Task: estimate the DFT-PBEsol result for ordered NiSi₀.₅Ge₀.₅ in Pmc2₁, No. 26 (remark: doubtful: it includes the strain energy of another functional's geometry).
Answer: ΔH_mix relative to NiGe (Pnma) and NiSi (Pnma) 16.24 meV atom⁻¹